DFT results

According to HSE06, a (010)-oriented surface of Zn2HfO4 [#55] (9.6 Å film) has a calculated band gap of 4.52 eV.
At the r²SCAN level, RbCl3 [#166] shows a calculated widest DOS gap near the Fermi level EF of 2.852 eV and a calculated occupied-unoccupied gap of 2.852 eV.